Calculated properties

Lu-Nb co-doped m-Hf0.5Zr0.5O2 (P21/c), 12.5 cat% Lu and 12.5 cat% Nb, fully relaxed, single Hf12Zr12Lu4Nb4O64 SQS by r2SCAN+rVV10 (remark: not checked against measurements) → ⟨ε∞⟩ 4.89
peroxide center from intrinsic hole trapping (q = +2) in amorphous indium-gallium-zinc oxide with a metal atom ratio of 2:1:1, on atoms within a few Å of an O site at the top of the valence band, originally bonded to Zn at 1.92 Å, Zn at 1.98 Å, Zn at 2.09 Å, In at 2.13 Å, Fermi level at the conduction band minimum, against the perfect film by r²SCAN (remark: a learned potential made the glass; not checked against measurements, and a related check on crystals missed; one site in one model; the holes would rather be in the valence band) → energy of formation for charge state +2 2.80 eV
the aqueous cleavage of the Si-O bond of SiF3-OSi(OH)2F (a cluster model of SiO2) by acid hydrolysis with H3O⁺, 3 further explicit waters, etchant at 1 mol/L, associative path by PBE0-D3(BJ)/SMD//B3LYP-D4 (remark: this method missed its lab check; probably too high, as the hydronium must stay beside the bond) → overall free-energy barrier ΔG‡ (25 °C, largest climb from the reactants or any earlier minimum) 68.0 kJ/mol, log10(k_Eyring/s⁻¹) per bond at 25 °C with 1 mol/L etchant 0.9
an extra Cu atom in fluorosilicate glass (SiOF) with 7% F, charge 0, mean over cells by r²SCAN (remark: not checked against measurements; the glass is a bond-switching model) → overall barrier to travel 10 Å from the most stable position 0.37 eV
first intermediate in the aqueous cleavage of the Ge-O bond of Ge(GeH3)3-OH (a cluster model of germanium) by HF2⁻, 3 further explicit waters, etchant at 1 mol/L, associative path; at this point: adduct by ωB97M-V/SMD//B3LYP-D4 → Wiberg bond order between the central Ge and the leaving O 0.17, q_IAO(central Ge) 0.48 e, IAO partial charge of the leaving oxygen atom -0.80 e, WBI(Ge–F, new bond) 0.47
the reaction Mo(C6H6)2* → Mo(cyclo[CCHCHCHCHCH])(C6H6)* + H* on Mo(110) precovered with 4.6 NH per nm², 1.75 nm² cell by r2SCAN+rVV10//rev-vdW-DF2 (remark: the same calculation in rev-vdW-DF2 missed its lab check on clean surfaces' barriers) → energy barrier for the surface reaction from the adsorbed initial state 0.90 eV, difference in gas-referenced transition-state energy between the covered and clean surfaces (covered − clean) 0.82 eV
TaN (P-6m2), Si migration by the vacancy mechanism, on Ta's site, paired with a vacancy of Ta by r²SCAN (remark: this method missed its lab check; a structure wasn't relaxed in its final electronic state) → diffusion activation energy at constant vacancy concentration 2.57 eV
(101) face of alpha-cristobalite SiO2 carrying 4.9 hydroxyls per square nanometre as single silanols, N atom (in C6H16HfN2; bonded to 2 C and Hf; one of 2 alike) of the adsorbed product of the step O-H* + O-Hf(NEtMe)3* → (O)2Hf(NEtMe)2* + HNEtMe (earlier: Hf(NEtMe)4 binds at O-H and loses NEtMe as HNEtMe), θ = 0.61 nm⁻² by r2SCAN on r2SCAN+rVV10 geometries (remark: the product may have lower forms) → net Bader charge of the nitrogen atom in the ground state -1.33 e, Bader atomic charge q(N) in the core-hole final state, hole charge counted -1.20 e, increase in the adsorbate's Bader electron population with the core hole (an overestimate of the charge transfer) 0.16, difference between the highest and lowest initial-state N 1s shifts of like atoms 0.19 eV